The reaction [C7H17NO2Si]H* + Ru(EtCp)2 → [C7H17NO2Si]Ru(EtCp)* + EtCpH (Ru(EtCp)2 = bis(ethylcyclopentadienyl)ruthenium) at a full inhibitor layer of (3-aminopropyl)triethoxysilane (bound by APTES + H* → SiC7H18NO2* + C2H6O; 1.4 per nm²) on non-crystalline SiO2 with 4.1 surface OH groups per square nanometer (surface cell area 1.45 nm², p = 10 Pa) was studied in transition-state theory on optB88-vdW//r2SCAN+rVV10 (remark: not checked against measurements; an unconfirmed saddle; one patch of a glass that a learned potential made; the slab has a lower form; with estimated vibrations), where its Arrhenius activation energy of the reaction from the adsorbed state at 250 °C equals 2.40 eV, its base-10 logarithm of the reverse rate coefficient in s⁻¹ at 250 °C equals 9.9 and its log10 of the reactive sticking coefficient at 250 °C equals -20.9.
Within transition-state theory on r2SCAN+rVV10, the reaction [C3H7O]* + Hf(NMe2)4 → NMe2* + [C3H7O]Hf(NMe2)3 (Hf(NMe2)4 = tetrakis(dimethylamido)hafnium) at a full inhibitor layer of isopropanol (bound by iPrOH → C3H7O* + ½ H2; 3.4 per nm²) on pristine Cu(111) (surface cell area 1.48 nm², p = 10 Pa) (remark: not checked against measurements; from a constrained structure, not a true saddle; with estimated vibrations) is found to have an Arrhenius activation energy of the reaction from the adsorbed state at 250 °C of 0.83 eV, a log10 of the pre-exponential factor for the reaction from the adsorbed state in s⁻¹ at 250 °C of 9.9, a common logarithm of the forward reaction rate coefficient (per second, from the adsorbed state) at 250 °C of 1.9, a base-10 logarithm of the reverse rate coefficient in s⁻¹ at 250 °C of 3.7 and a log10 of the reactive sticking coefficient at 250 °C of -12.1.
Within transition-state theory on r2SCAN+rVV10, the reaction [C6H6N]* + HfCl4 → Cl* + [C6H6N]HfCl3 at a full inhibitor layer of aniline (bound by aniline + OH* → C6H6N* + H2O; 4.6 per nm²), less one molecule per cell, on hydroxylated monoclinic HfO2(-111), with 2.3 terminal OH and 2.3 bridging OH per nm² (1.31 nm² cell, gas at 10 Pa) (remark: not checked against measurements; from a constrained structure, not a true saddle; the top may be a constrained point on the way into the layer; with estimated vibrations) is found to have an Arrhenius activation energy of the reaction from the adsorbed state at 250 °C of 0.47 eV, a log10 of the pre-exponential factor for the reaction from the adsorbed state in s⁻¹ at 250 °C of 13.1, a common logarithm of the forward reaction rate coefficient (per second, from the adsorbed state) at 250 °C of 8.6, a base-10 logarithm of the reverse rate coefficient in s⁻¹ at 250 °C of 7.9 and a log10 of the reactive sticking coefficient at 250 °C of -4.2.
The reaction [C4H9S]* + HfCp2Me2 → Me* + [C4H9S]Hf(C5H5)2Me (HfCp2Me2 = bis(cyclopentadienyl)dimethylhafnium) at a full inhibitor layer of butanethiol (bound by BuSH → C4H9S* + ½ H2; 6.1 per nm²) on pristine W(110) (surface cell area 1.48 nm², p = 10 Pa) was studied in transition-state theory on rev-vdW-DF2//r2SCAN+rVV10 (remark: not checked against measurements; from a constrained structure, not a true saddle; with estimated vibrations), where its Arrhenius activation energy of the reaction from the adsorbed state at 250 °C equals 8.55 eV, its common logarithm of the forward reaction rate coefficient (per second, from the adsorbed state) at 250 °C equals -72.4 and its log10 of the reactive sticking coefficient at 250 °C equals -87.5.
Within transition-state theory on optB88-vdW//r2SCAN+rVV10, the reaction Ru(chd)(CO)3 → Ru(chd)(CO)2* + CO* (Ru(chd)(CO)3 = tricarbonyl(1,3-cyclohexadiene)ruthenium) at a full inhibitor layer of ethanol (bound by EtOH → C2H5O* + ½ H2; 6.7 per nm²), less one molecule per cell, on bare TiN(100) (1.78 nm² cell, gas at 10 Pa) (remark: not checked against measurements; an unconfirmed saddle; with estimated vibrations) is found to have an Arrhenius activation energy of the reaction from the adsorbed state at 250 °C of 1.72 eV, a common logarithm of the forward reaction rate coefficient (per second, from the adsorbed state) at 250 °C of -5.2, a base-10 logarithm of the reverse rate coefficient in s⁻¹ at 250 °C of 9.1 and a log10 of forward reaction events per site per second at 250 °C, disregarding the reverse reaction of -12.0.
Within transition-state theory on HSE06-D3(BJ)//r2SCAN+rVV10, the reaction Ru(tmm)(CO)3 → Ru(tmm)(CO)2* + CO (Ru(tmm)(CO)3 = tricarbonyl(trimethylenemethane)ruthenium) at a full inhibitor layer of (dimethylamino)trimethylsilane (bound by SiMe3(NMe2) → SiMe3(NMe2)*; 0.9 per nm²) on amorphous Al2O3 with 7.2 F per nm² (1.11 nm² cell, gas at 10 Pa) (remark: not checked against measurements; one patch of a glass that a learned potential made; the slab has a lower form; with estimated vibrations) is found to have an Arrhenius activation energy of the reaction from the adsorbed state at 250 °C of 1.83 eV, a common logarithm of the forward reaction rate coefficient (per second, from the adsorbed state) at 250 °C of -3.7, a base-10 logarithm of the reverse rate coefficient in s⁻¹ at 250 °C of 12.1 and a log10 of the reactive sticking coefficient at 250 °C of -13.6.
Within transition-state theory on rev-vdW-DF2//r2SCAN+rVV10, the reaction N-H* + HfCl4 → N-HfCl3* + HCl at a full inhibitor layer of phenol (bound by phenol → C6H5O* + H*; 1.7 per nm²) on amorphous Si3N4 with 4.3 NH2 and 4.3 NH per nm² (1.16 nm² cell, gas at 10 Pa) (remark: not checked against measurements; its edge-sharing tetrahedra may be unusually reactive; one patch of a glass that a learned potential made; the slab has a lower form; with estimated vibrations) is found to have an Arrhenius activation energy of the reaction from the adsorbed state at 250 °C of 0.59 eV, a common logarithm of the forward reaction rate coefficient (per second, from the adsorbed state) at 250 °C of 7.4, a base-10 logarithm of the reverse rate coefficient in s⁻¹ at 250 °C of 5.8, an Arrhenius activation energy of the gaseous product's desorption step, 250 °C of 0.99 eV, a log10 k_des (k_des in s⁻¹) for the gaseous product at 250 °C of 6.2 and a log10 of the reactive sticking coefficient at 250 °C of 0.0.
The reaction O-H* + Ru(EtCp)2 → O-Ru(EtCp)* + EtCpH (Ru(EtCp)2 = bis(ethylcyclopentadienyl)ruthenium) at a full inhibitor layer of aniline (bound by aniline + OH* → C6H6N* + H2O; 4.3 per nm²) on non-crystalline InGaZnO4 with 6.9 surface OH groups per square nanometer (surface cell area 1.16 nm², p = 10 Pa) was studied in transition-state theory on r2SCAN+rVV10 (remark: not checked against measurements; a higher saddle may lie on the way; one patch of a glass that a learned potential made; the slab has a lower form; with estimated vibrations), where its Arrhenius activation energy of the reaction from the adsorbed state at 250 °C equals 3.86 eV, its log10 of the pre-exponential factor for the reaction from the adsorbed state in s⁻¹ at 250 °C equals 12.7, its common logarithm of the forward reaction rate coefficient (per second, from the adsorbed state) at 250 °C equals -24.5, its base-10 logarithm of the reverse rate coefficient in s⁻¹ at 250 °C equals 12.2 and its log10 of the reactive sticking coefficient at 250 °C equals -36.5.
The reaction CH3O3S* + H2O → MeSO3H + OH* at a full inhibitor layer of methanesulfonic acid (bound by MeSO3H → CH3SO3* + ½ H2; 5.7 per nm²) on pristine Ru(0001) (surface cell area 1.57 nm², p = 10 Pa) was studied in transition-state theory on r2SCAN+rVV10 (remark: this method missed its lab check on layers' densities and losses; the reference surface relaxed to a lower form; the top comes before the co-reactant splits), where its Arrhenius activation energy of the reaction from the adsorbed state at 250 °C equals 2.35 eV, its log10 of the pre-exponential factor for the reaction from the adsorbed state in s⁻¹ at 250 °C equals 10.8, its common logarithm of the forward reaction rate coefficient (per second, from the adsorbed state) at 250 °C equals -11.9, its base-10 logarithm of the reverse rate coefficient in s⁻¹ at 250 °C equals -6.6 and its log10 of the reactive sticking coefficient at 250 °C equals -22.6.